Computed values

Ti₅Ge (#65) by PET-OMAD-S (machine-learned potential) => V/N 15.9 Å^3/atom
pyrite-type palladium dinitride, N-site F, sublattice concentration 1/32 by hybrid DFT (HSE06) => calculated E_LUMO − E_HOMO 0.000 eV, total spin magnetic moment of the cell 2 μ_B, largest on-site spin moment 0.748 μ_B
MgZnO₂ (#59), (100) surface, t_film = 4.5 Å by hybrid DFT (HSE06) => ionization potential 5.19 eV
chalcopyrite copper thiogallate, S-site Bi, sublattice concentration 1/16 by hybrid DFT (HSE06) => calculated E_LUMO − E_HOMO 0.702 eV, total spin magnetic moment of the cell 1 μ_B, largest on-site spin moment 0.242 μ_B
Ca₂SCl₂ (#166), two-dimensional structure, number of layers: 3 by sX-LDA => ionization potential 7.74 eV
SrRuAgP (#129), neutral vacancy on the Sr sublattice, 32 atoms/cell by DFT (r2SCAN) => DOS near EF (about ±0.4 eV) 0.359 states/eV per atom
orthorhombic CaTiO3 (Pnma), (001) surface, 5.3 Å film by rigid-ion Morse (force field) (remark: doubtful) => surface energy σ 1.51 J/m2
LaScNi₂Sn₂ (#12), neutral C interstitial, 24 atoms/cell by rMS-RPBEl => DOS near EF (about ±0.4 eV) 0.556 states/eV per atom
Pb₃Se₂Te (#10), (110) surface, t_film = 7.6 Å by mBEEF => electron affinity χ 4.21 eV
Mg₂Cd₂S₃Se (#160) by DFT (r2SCAN) => calculated width of the largest electronic gap close to EF 1.821 eV, calculated E_LUMO − E_HOMO 1.821 eV
CsAgO (#139) by r2SCAN+D3(BJ) => E_f -0.87 eV atom⁻¹
Ga₄Te₂SeS, neutral vacancy on the Ga sublattice (site 6 of 8) in a sheet, 32 atoms/cell by TM (remark: doubtful) => calculated width of the largest electronic gap close to EF 0.589 eV
Hf₂Si (dihafnium silicide) (#140) by DFT (r2SCAN) => DOS near EF (about ±0.4 eV) 0.396 states/eV per atom
SnGeSSe (Pm), neutral S vacancy (site 4 of 4), 32-atom cell, from the pure elements by r2SCAN+rVV10 (remark: doubtful: it includes the strain energy of another functional's geometry) => E_f 1.76 eV
InAlAsSb (#160), (112̄0) surface, t_film = 8.6 Å by hybrid DFT (HSE06) => ionization potential 5.25 eV
CaTiN2 (Pmmn) by DFT (LDA) (remark: doubtful: it includes the strain energy of another functional's geometry) => E_f -1.76 eV atom⁻¹